Crystal & Method & Remark & Static dielectric constant \\
\hline
a-Sb-Te-Se-As (27 at.% Te, 15 at.% Se and 10 at.% As, balance Sb) & r2SCAN & a learned potential made the glass & 38.5 \\
amorphous Hf54Ta30Nb16 oxide & r2SCAN & a learned potential made the glass & 20.4 \\
a-ITZO (In:Zn:Sn = 64:22:14) & r2SCAN & a learned potential made the glass & 15.2 \\
amorphous Al59Si16Ba14Sc11 oxide & r2SCAN & a learned potential made the glass & 8.89 \\
amorphous Al88Sr12 oxide & r2SCAN & a learned potential made the glass & 9.26 \\
amorphous aluminum hafnium strontium oxide (Hf/(Al+Hf+Sr) = 0.26, Sr/(Al+Hf+Sr) = 0.19) & r2SCAN & a learned potential made the glass & 12.3 \\
amorphous aluminum hafnium yttrium oxide (Hf/(Al+Hf+Y) = 0.33, Y/(Al+Hf+Y) = 0.17) & r2SCAN & a learned potential made the glass & 14.3 \\
amorphous indium aluminum gallium silicon oxide (Al/(In+Al+Ga+Si) = 0.3, Ga/(In+Al+Ga+Si) = 0.11, Si/(In+Al+Ga+Si) = 0.06) & r2SCAN & a learned potential made the glass & 13.3 \\
amorphous Ge31In13Te33Se23 & r2SCAN & a learned potential made the glass & 23.4 \\
a-SiON (39 at.% Si, 26.8 at.% O and 34.1 at.% N) & r2SCAN & a learned potential made the glass & 6.70 \\
a-SiBON (28.2 at.% Si, 10.4 at.% B, 39.9 at.% O and 21.5 at.% N) & r2SCAN & a learned potential made the glass & 4.76 \\
amorphous tantalum yttrium aluminum oxide (Y/(Ta+Y+Al) = 0.22, Al/(Ta+Y+Al) = 0.19) & r2SCAN & a learned potential made the glass & 16.2 \\
amorphous titanium germanium tantalum oxide (Ti$_{0.76}$Ge$_{0.15}$Ta$_{0.09}$O$_{2.045}$) & r2SCAN & a learned potential made the glass & 25.4 \\
amorphous Si20Ge16Te64 & r2SCAN & a learned potential made the glass & 16.7 \\
amorphous lanthanum tungsten tellurium oxide (W/(La+W+Te) = 0.33, Te/(La+W+Te) = 0.07) & r2SCAN & a learned potential made the glass & 16.5 \\
a-AlHfZrON (21.3 at.% Al, 8.4 at.% Hf, 8.4 at.% Zr, 55.2 at.% O and 6.8 at.% N) & r2SCAN & a learned potential made the glass & 14.3 \\
amorphous aluminum magnesium silicon oxide (Mg/(Al+Mg+Si) = 0.28, Si/(Al+Mg+Si) = 0.18) & r2SCAN & a learned potential made the glass & 8.41 \\
amorphous zirconium hafnium niobium yttrium oxide (Hf/(Zr+Hf+Nb+Y) = 0.26, Nb/(Zr+Hf+Nb+Y) = 0.23, Y/(Zr+Hf+Nb+Y) = 0.15) & r2SCAN & a learned potential made the glass & 22.6 \\
amorphous silicon sodium phosphorus boron oxide (Na/(Si+Na+P+B) = 0.2, P/(Si+Na+P+B) = 0.16, B/(Si+Na+P+B) = 0.12) & r2SCAN & a learned potential made the glass & 4.78 \\
a-ITZO (In:Sn:Zn = 69:21:10) & r2SCAN & a learned potential made the glass & 15.7 \\
amorphous zirconium yttrium oxide (Zr$_{0.79}$Y$_{0.21}$O$_{1.895}$) & r2SCAN & a learned potential made the glass & 23.8 \\
amorphous hafnium lutetium aluminum oxide (Lu/(Hf+Lu+Al) = 0.34, Al/(Hf+Lu+Al) = 0.11) & r2SCAN & a learned potential made the glass & 15.7 \\
amorphous Al32Si30B22Ba16 oxide & r2SCAN & a learned potential made the glass & 6.78 \\
a-Se-Sb-Ge (17 at.% Sb and 9 at.% Ge, balance Se) & r2SCAN & a learned potential made the glass & 15.2 \\